Calculated properties

r²SCAN+rVV10 predicts that Tl2Pb2ZrTe5 in No. 76 has a B_0 of 34 GPa.

r2SCAN meta-GGA predicts that a (100)-oriented surface of U2V2C3 in No. 12 has a vacuum work function of 3.7 eV.

r2SCAN meta-GGA gives LiPdGe in No. 194 a ΔE_f of -0.5 eV per atom.

HSE06 hybrid DFT predicts that BaSnIr2O6 in No. 176 (temperature: 300) has a lattice thermal conductivity along the c axis at 300 K (BTE, HSE06) of 5.22 W m⁻¹ K⁻¹.

r2SCAN meta-GGA predicts that a (310)-oriented surface of CdIn2SiTe4 in No. 121 has a surface energy σ of 0.1 J m-2.

r2SCAN meta-GGA gives a (110)-oriented surface of GdMnNi2Cu2 in No. 44 a vacuum work function of 4.1 eV.

r²SCAN+rVV10 gives Ω-U2Mo a B_0 of 192 GPa.

r²SCAN+rVV10 predicts that As2S3 in No. 161 has a shear modulus μ of 10 GPa and an elastic modulus of 26 GPa. In the lab, As2S3 (amorphous) shows a shear modulus of 6.1 GPa and a Young's modulus of 15.9 GPa (298 K).

r2SCAN meta-GGA predicts that YIn6HfO12 in R-3 has a shear modulus μ of 54 GPa and an elastic modulus of 145 GPa.

r²SCAN+DMFT at 600 K with a fixed double counting gives DyFeB4 in No. 10 (remark: 4f levels left out) a visible light transmittance of a 10 nm metal film (DMFT) of 31 %, a calculated paramagnetic-state gap in the dynamical mean-field theory calculation of optical properties of 0.0 eV, a DMFT optical spectral weight below 0.5 eV relative to band theory of 96 %, an optical absorption coefficient α at λ = 5000 nm (DMFT) of 23.8 per μm, a DMFT reflectance at 5000 nm of 83 % and a DMFT solar absorptance of a flat surface of 53 %.

r2SCAN meta-GGA predicts that Be6SiO8 in No. 36 has a phononic thermal conductivity κ_ph parallel to the crystallographic a axis at 300 K from the BTE at the r2SCAN level of 81.87 W m⁻¹ K⁻¹, a component of the lattice thermal conductivity tensor along b at 300 K (DFT-r2SCAN, BTE) of 67.58 W m⁻¹ K⁻¹, a r2SCAN BTE lattice thermal conductivity along c at 300 K of 124.29 W m⁻¹ K⁻¹, a Λ at κ_cum/κ_L = 0.5 (r2SCAN phonon BTE, 300 K) of 192.6 nm, an isotropic average of the lattice thermal conductivity tensor at 300 K without isotopic disorder (phonon Boltzmann equation, r2SCAN meta-GGA) of 92.24 W m⁻¹ K⁻¹ and a 4-phonon to total scattering rate ratio for heat-carrying modes (phonon BTE, r2SCAN, 300 K) of 2.0 %.

r2SCAN meta-GGA predicts that WAl2C2 in No. 187 has a ΔE_f of -0.1 eV per atom.